According to ωB97M-V//ωB97X-D3(BJ), the TiCl₃⁺ + Cl dissociation pathway of isolated TiCl₄⁺ (remark: not checked against measurements) has a dissociation energy at 0 K of 1.47 eV.